compound, space group, system, functional, remark, result, measured
LaAlH₆, Fm3̄m, -, DD-RSH-CAM, -, theoretical bandgap 4.24 eV, -
MnGa2S4, I-4, +1.5% biaxial strain in the (001) plane, HSE, without LO-TO splitting, maximum zone-center phonon frequency (no LO-TO splitting) 359 cm^-1, -
Ni₄ZnCuAl₂, Cmmm, -, r²SCAN, -, density of states within about 0.2 eV of the Fermi energy 0.354 states/eV per atom; Hill shear modulus 79.29 GPa; VRH Young's modulus 207.4 GPa; VRH Poisson's ratio 0.308; longitudinal sound velocity vl (polycrystalline) 6.143 km s⁻¹; polycrystalline transverse sound velocity 3.236 km s⁻¹, -
V₃Zn₆Al₂Ga, C2/m, pressure: 6 GPa, PET-OMAD-S (machine-learned potential), without LO-TO splitting, maximum zone-center phonon frequency (no LO-TO splitting) 374 cm^-1, -
BaNbP₂O₈, C2/m, +1.5% axial strain in the [100] direction, r²SCAN, "doubtful: a missing or small moment may come from starting with too little spin, or none", density of states within about 0.4 eV of the Fermi energy 0.438 states/eV per atom, -
Zn₂SnO₄, I4̄2m, -, HSE, -, enthalpy of formation -1.44 eV/atom, -
MnPd, P4/mmm, -, r²SCAN, -, density of states within about 0.4 eV of the Fermi energy 0.409 states/eV per atom; maximum spin magnetic moment on a single atom 4.279 μB, "MnPd (CuAuI type, P4/mmm): ordered moment = 4.4 μB (for Mn, 298 K, neutron diffraction)"
perovskite LaYO₃, -, "+2.4% (001) biaxial strain, out-of-plane dimension fixed", HSE, -, theoretical bandgap 6.16 eV, -